DFT results

When a nearest-neighbor Mo_W–P_Se pair in 2H-WSe2 (2H polytype, at the measured lattice, charge -1, atom: P with 2 W at 2.43 Å and 1 Mo at 2.44 Å, part of the defect) is calculated with r2SCAN meta-GGA, the ground-state q_Bader(P) is -0.56 e.
When a nearest-neighbor P_In–Sn_In pair in cubic InP [F-43m] (q = +1) is calculated with r2SCAN meta-GGA, the Bader partial charge q on one phosphorus atom lying 1.8 Å from the defect center is -0.73 e, the Bader partial charge q on one phosphorus atom lying 2.2 Å from the defect center is 0.00 e, the average net Bader charge of 2 phosphorus atoms at a distance of 2.5 Å from the defect centre is -0.57 e, the Bader partial charge q on one phosphorus atom lying 3.3 Å from the defect center is -0.58 e, the average net Bader charge of 2 indium atoms at a distance of 3.5 Å from the defect centre is 0.83 e and the Bader partial charge q on one indium atom lying 3.9 Å from the defect center is 0.81 e.
We ran r2SCAN on r2SCAN+rVV10 geometries on a P atom (bonded to 3 Si and Co of the surface) of reacted PCl3 (split into P (on Co and Si), 2 × Cl (on Si) and Cl (on Co and Si)) on clean Si-Co-Si trilayer-terminated CoSi2(111) (adsorbate coverage of 0.91 per nm²) (remark: other products may be lower) and found that its ground-state partial charge on P from Bader analysis is -1.06 e, its Bader charge of P with the core hole (hole charge included) is -1.17 e and its adsorbate Bader electron gain in the core-hole state (overstates charge transfer) is 1.10.